Simulation summary

Task: estimate the DFT-HSE06 result for the point defect Ti_i⁰ in RbTi5Se8 (C2/m) (28-atom supercell, elemental reference states) (remark: doubtful: it includes the strain energy of another functional's geometry).
Answer: energy of formation 0.18 eV

Task: estimate the DFT-HSE06 result for a neutral F vacancy (site 1 of 2) in CsRb2BiF6 (R3) (40-atom cell, from the pure elements) (remark: doubtful: it includes the strain energy of another functional's geometry).
Answer: energy of formation 5.12 eV

Task: estimate the DFT-r2SCAN result for the point defect V_In⁰ (site 1 of 2) in ScInGaN3 (C2) (36-atom supercell, elemental reference states).
Answer: energy of formation 4.98 eV

Task: estimate the DFT (LDA) result for the point defect S_i⁰ in Cd7HgS7Se (R3m) (48-atom supercell, elemental reference states) (remark: doubtful: it includes the strain energy of another functional's geometry).
Answer: energy of formation 1.01 eV